Calculated properties

the reaction Ru(cymene)(tmm)* → Ru(cymene)* + tmm* on Ru(0001) precovered with 7.5 NH per nm², 1.59 nm² cell, cymene: p-cymene, tmm: trimethylenemethane by optB88-vdW//rev-vdW-DF2 (remark: the same calculation in rev-vdW-DF2 missed its lab check on clean surfaces' barriers; the layer has a lower arrangement that the search missed; the layer rearranges into a lower form than its reference; the clean surface's value is doubtful; only an estimate, as no saddle converged; it binds differently on the clean surface) => transition-state energy relative to that on the clean surface, both referenced to the gas phase 1.70 eV